| Compound | Symmetry | Method | Result |
|---|---|---|---|
| hexagonal Mn5Si3 | - | r²SCAN | Vzz(Si) 3.44 ×10²¹ V/m²; quadrupole asymmetry parameter for silicon 0.86 |
| SnSr2S5 | P2_12_12 | r²SCAN | Vzz(Sn) -15.7 ×10²¹ V/m²; quadrupole asymmetry parameter for tin 0.35 |
| Au9Ti | C2/m | r²SCAN | Vzz(Ti) 1.32 ×10²¹ V/m²; quadrupole asymmetry parameter for titanium 0.80; abs(CQ) for Ti 7.86 MHz; maximum titanium nuclear quadrupole resonance (NQR) frequency 1.57 MHz |
| SrAuBi3 | Pmn21 | r²SCAN+rVV10 | Vzz(Sr) 3.49 ×10²¹ V/m²; quadrupole asymmetry parameter for strontium 0.33; abs(CQ) for Sr 25.7 MHz; maximum strontium nuclear quadrupole resonance (NQR) frequency 4.25 MHz |
| silver(I) sulfate | Fd-3m | r²SCAN | Vzz(Ag) 11.3 ×10²¹ V/m²; quadrupole asymmetry parameter for silver 0.00; Vzz(S) 0.00 ×10²¹ V/m²; Vzz(O) 15.1 ×10²¹ V/m²; quadrupole asymmetry parameter for oxygen 0.00; abs(CQ) for O 9.33 MHz |
| La4O4ICl3 | P4mm | r²SCAN+rVV10 | Vzz(I) 3.06 ×10²¹ V/m²; quadrupole asymmetry parameter for iodine 0.00; abs(CQ) for I 51.0 MHz; maximum iodine nuclear quadrupole resonance (NQR) frequency 15.3 MHz |
| HgTiAs2O8 | C2/m | r²SCAN | Vzz(Ti) -2.82 ×10²¹ V/m²; quadrupole asymmetry parameter for titanium 0.72; abs(CQ) for Ti 16.8 MHz; maximum titanium nuclear quadrupole resonance (NQR) frequency 3.41 MHz; Vzz(As) 1.97 ×10²¹ V/m²; quadrupole asymmetry parameter for arsenic 0.59 |
| C28H28CdCl2N8 | P-1 | r²SCAN+rVV10 | Vzz(Cd) 5.46 ×10²¹ V/m²; quadrupole asymmetry parameter for cadmium 0.43; Vzz(Cl) 5.45 ×10²¹ V/m²; quadrupole asymmetry parameter for chlorine 0.05; abs(CQ) for Cl 10.8 MHz; maximum chlorine nuclear quadrupole resonance (NQR) frequency 5.38 MHz |